Calculated properties

DFT (LDA) predicts that rock-salt-structured CaO with Ca-site Sr substitution (4 in 16 f.u.) (one quasi-random realization, no residual stress) (remark: not checked against measurements) has a ΔE_mix vs. 0.75 CaO + 0.25 SrO, both rock salt of 54.9 meV per formula unit.